We ran DFT-HSE06 on the neutral point defect He_i in AgRbSiF6 (P312) (27-atom cell) and found that its calculated largest spacing between adjacent energy levels near the Fermi level is 5.477 eV and its calculated electronic gap between occupied and empty levels is 5.477 eV.